Simulation summary

| Formula | Case | Functional | Internuclear distance of the scissile Si–Sn bond to the leaving group [Å] | Absolute value of the imaginary frequency [cm-1] |
|---|---|---|---|---|
| the third transition state in the aqueous oxidation of the Si-Sn bond of SiF3-SnH3 (a cluster model of SiGeSn) by H2O2 | 3 further explicit waters, etchant at 1 mol/L, multistep oxidation; at this point: Sn-O forms, Si-Sn breaks, O-O breaks and H transfer | B3LYP-D4/C-PCM | 2.680 | 290 |